Computed values

Task: estimate the hybrid DFT (HSE06) result for Nb on Zr's site in ZrO2 in P42/nmc.
Answer: distance from the Nb atom to its nearest neighbour, O (charge +1) 1.91 Å, displacement of the Nb atom from the lattice site (charge +1) 0.00 Å, distance from the Nb atom to its nearest neighbour, O (charge 0) 2.01 Å, displacement of the Nb atom from the lattice site (charge 0) 0.00 Å, distance from the Nb atom to its nearest neighbour, O (charge -1) 2.14 Å and displacement of the Nb atom from the lattice site (charge -1) 0.00 Å

Task: estimate the r2SCAN+rVV10 result for the etch step XeF2(g) → 2 F (each on 1 Ti) + Xe (on 1 Ti) (XeF2 breaking its Xe-F bond) on bare C54-TiSi2(001) (1.57 nm² cell) (remark: the surface is metastable, as it has a lower form).
Answer: zero-point correction to the reaction energy (from the separated reactants to the product) 0.01 eV

Q: What does transition-state theory on r2SCAN+rVV10 give for tetrakis(ethylmethylamido)hafnium adsorbed on amorphous Al2O3 with 7.2 OH per nm² (2.22 nm² cell, gas at 10 Pa) (remark: not checked against measurements; includes a surface proton's move; one patch of a glass that a learned potential made; the slab has a lower form)?
A: The log10 of the equilibrium fractional coverage by the intact molecule, ignoring reactions (250 °C) is -3.8.

Q: What does optB88-vdW//rev-vdW-DF2 give for the reaction CH2* + O* → CH* + OH* on the Ir(111) surface (remark: not checked against measurements)?
A: The reaction energy (each species adsorbed separately) is -0.42 eV.